Calculated properties

1. gallium(III) nitride (GaN) [P6$_3$mc, No. 186], interstitial O at the threading mixed (a+c) dislocation, b = 1/3⟨11-23⟩, line direction [0001], slip plane (1-100), lowest-energy core found, one defect every 10.4 Å along the line: r2SCAN (remark: not checked against measurements) ε(+1/-1) − E$_{VBM}$,bulk at the core 1.58 eV, ε(-1/-2) − E$_{VBM}$,bulk at the core 1.67 eV, +2/+1 charge-state transition energy in the bulk crystal, away from the dislocation, referenced to the bulk valence band edge 0.99 eV, +1/0 charge-state transition energy in the bulk crystal, away from the dislocation, referenced to the bulk valence band edge 1.01 eV, 0/-2 charge-state transition energy in the bulk crystal, away from the dislocation, referenced to the bulk valence band edge 2.14 eV
2. Cl$_2$ precursor or reactant on an unpassivated monoclinic HfO$_2$(001) surface, coverage 0.95 per nm², reacted: split into Cl (on Hf) and Cl (on O), 1 Cl-Cl bond opened: HSE06-D3//r2SCAN+rVV10 (remark: not checked against measurements; the surface is metastable, as it has a lower form; other products may be lower) reactive adsorption energy relative to the gas-phase molecule (negative = exothermic) -2.43 eV
3. cubic SrTiO$_3$ (Pm-3m) doped with W on 6.25% of the Ti sites (1.0×10²¹ cm⁻³), neutral dopants in a periodic supercell, undoped r2SCAN lattice parameters, without SOC: TASK on r2SCAN geometries (remark: the same calculation in HSE06 missed its lab check) calculated ΔE$_g$ (undoped host, same electron density, jellium background) 0.201 eV, conductivity effective mass of the undoped host with an equal electron concentration in jellium 0.808 m_e, bare plasma energy of the jellium-doped host at the same electron density 1.89 eV
4. the aqueous cleavage of the Si-O bond of Si(OH)F2-OH by HF2⁻ with NH4⁺, 3 further explicit waters, etchant at 1 mol/L, its parts already together, associative path: B3LYP-D4/C-PCM (remark: this method missed its lab check) ΔG at 25 °C from the lower to the upper of the two points defining the ωB97M-V barrier 33.3 kJ mol⁻¹
5. vanadium mononitride (VN) [P-6m2, No. 187], In diffusing by the vacancy mechanism, occupying the V lattice site, associated with a missing V atom: r2SCAN (remark: a structure wasn't relaxed in its final electronic state) QTAIM charge of In in the ground-state configuration 1.54 e, In magnetic moment in the lowest-energy configuration 0.01 Bohr magnetons, relaxation volume in the lowest-energy state 6.4 Å^3, shortest In–N interatomic distance in the most stable configuration 2.14 Å, shortest In–V interatomic distance in the most stable configuration 2.66 Å
6. germanium (Ge), N–Sn complex ($\mathrm{N_{Ge}}$–$\mathrm{Sn_{Ge}}$), most stable configuration of each charge state: DD-r2SCAN relaxation volume in charge state 0 -11.7 Å^3, rate of change of formation energy with (001) in-plane biaxial tensile strain at charge 0 70 meV/%, rate of change of the formation energy with uniaxial-stress tensile strain along [110], q = 0, lowest value over orientations 33 meV/%, rate of change of the formation energy with uniaxial-stress tensile strain along [110], q = 0, highest value over orientations 36 meV/%
7. a Ge dangling bond (backed by three Si) with N in place of the Ge near the interface of SiO2 on relaxed Si0.75Ge0.25(001), 0.6 Å into the Si0.75Ge0.25 from interface 2: HISS (remark: one site in one model; not checked against measurements) passivation reaction energy (negative if exothermic) exchanging atoms with N2 molecules and Ge (Fermi level at mid-gap of Si0.75Ge0.25) -1.26 eV
8. aluminum nitride (AlN), substitutional Sr impurity at the Al site ($\mathrm{Sr_{Al}}$), total magnetization (μB): 2 for q = +1, 1 for q = 0: r2SCAN + one-dimensional multiphonon theory with HSE06 coupling (remark: such values missed their lab check badly, and real capture can be far faster) direct NMP hole capture cross section, 300 K, charge state 0 6.1e-15 cm²